Simulation summary

Ti6O (P-31m, No. 162), structure optimized with r2SCAN | hybrid DFT (HSE06) | mean Fermi velocity vF: 3.68 ×10⁵ m/s
wurtzite BeO (P63mc), H on O's site, charge -1, H relaxed off the site, like an interstitial beside a vacancy, no free-carrier scattering, 1e20 defects/cm³ | r2SCAN + T-matrix and Boltzmann transport (remark: this method missed its lab check on dopants that give free carriers; the defect's scattering is probably a little low) | defect contribution to the mean phonon scattering rate at 3 THz: 2.3 ns⁻¹ | defect contribution to the mean phonon scattering rate at 4 THz: 9.2 ns⁻¹ | defect contribution to the mean phonon scattering rate at 6 THz: 84 ns⁻¹ | defect contribution to the mean phonon scattering rate at 8 THz: 120 ns⁻¹ | defect contribution to the mean phonon scattering rate at 12 THz: 150 ns⁻¹ | defect contribution to the mean phonon scattering rate at 16 THz: 170 ns⁻¹
initially bare Al(110), after adsorbing 17.8 Br per nm², removal of one surface atom as AlBr2(g), 0.90 nm² cell | RPBE//r2SCAN+rVV10 (remark: not checked against measurements; a rebuilt layer, which a real surface needn't reach; an upper bound) | energy of removal at the most favourable site found, using surface ligands where any are needed: -1.13 eV
AlH(CH3)2* + Ti(CH3)Cl3* -> AlH(CH3)2Cl* + Ti(CH3)Cl2* on γ-TiAl(110) with Al termination | harmonic transition-state theory on optB88-vdW//rev-vdW-DF2 (remark: the same calculation in rev-vdW-DF2 missed its lab check on barriers; a bond is so stretched that an adsorbate may be little more than its pieces) | base-10 logarithm of the per-site reverse rate constant in s⁻¹ at 300 °C and unit coverages: 8.7
In-Ga-O in the amorphous phase (In:Ga at. ratio 1:2), O atom (neighbours Ga at 1.89 Å (which has 4 O), Ga at 1.90 Å (5 O), In at 2.11 Å (5 O); 2.44 Å from the defect) at interstitial H (charge 0; as H on metal; nearest metals Ga at 2.1 Å, Ga at 2.5 Å, In at 2.5 Å, Ga at 2.6 Å and Ga at 3.1 Å) | LAK on r2SCAN geometries (remark: a learned potential made the glass; this form is never the stable one in HSE06) | s-projected atomic spin population (PAW sphere): 0.003 electrons | p-projected spin density integrated over the atomic PAW sphere: 0.062 electrons
zinc-doped wurtzite BeO (4.17% of cation sites), zero pressure, one Be46Zn2O48 SQS | hybrid DFT (HSE06) (remark: not checked against measurements) | thickness-mode electromechanical coupling coefficient kt²: 0.3 %
near-interfacial V_O in an amorphous Al2O3/InGaZn4O7 bilayer, both layers amorphous, interface 2, depth 0.4 Å into a-Al2O3, CN(Al) = 2, CN(In) = 1 | hybrid DFT (HSE06) (remark: one site in one model; shallow levels aren't counted; a nearby site is lower; a lower state of another sort isn't counted; includes a wider rearrangement of the stack; a lower structure may be missing) | charge state stable throughout the band gap of amorphous InGaZn4O7: 2 e
H interstitial in amorphous In-Ga-O (In:Ga = 1:5), 180-atom supercell, sample 8 | DFT (r2SCAN) (remark: a learned potential made the glass; not checked against measurements; the RPA puts such levels lower in energy) | (+1/-1) CTL below the CBM (minimum-energy site for each charge, hydridic H only at -1): -0.69 eV | energy of the conduction band minimum relative to the (+1/-1) transition level, between each charge state's most favourable site: -0.38 eV